First-principles data

Task: estimate the r²SCAN result for 3C-SiC:B (F-43m, 1.56% of Si sites, [B] = 7.6×10²⁰ cm⁻³) (neutral dopant in a -43m configuration, repeated periodically, cell clamped at the dopant-free r2SCAN lattice) (remark: not checked against measurements).
Answer: mean nearest-neighbor distance of B 1.770 Å, displacement of B from the lattice site 0.00 Å and mean nearest-neighbor distance of the replaced atom in the undoped host 1.887 Å